Within SevenNet-0 (machine-learned potential), Mg5Cd3S8 (P-4) is found to have a formation enthalpy of -1.12 eV per atom.

Au2As2S3TeSe2 (Cm) was studied in PBE+rVV10L (remark: doubtful: it includes the strain energy of another functional's geometry), where its formation enthalpy equals 0.05 eV per atom.

C14 HfFe2 was studied in SCAN (remark: doubtful: it includes the strain energy of another functional's geometry), where its formation enthalpy equals -0.28 eV per atom.

CoNiGeSi (Pmn21) was studied in MS2 (remark: doubtful: it includes the strain energy of another functional's geometry), where its formation enthalpy equals -0.35 eV per atom.

Nb2TiVS8 (Cm) was studied in AM05 (remark: doubtful: it includes the strain energy of another functional's geometry), where its formation enthalpy equals -0.79 eV per atom.

Within PBE, TiNbCo4 (F-43m) is found to have a formation enthalpy of -0.24 eV per atom.

Sn3MoSe4Te4 (P3m1) was studied in r2SCAN (remark: doubtful: it includes the strain energy of another functional's geometry), where its formation enthalpy equals -0.07 eV per atom.

Within PET-MAD-S 1.6 (machine-learned potential), ordered Ge2.5Si0.5N4 (F-43m) is found to have a formation enthalpy of -0.22 eV per atom.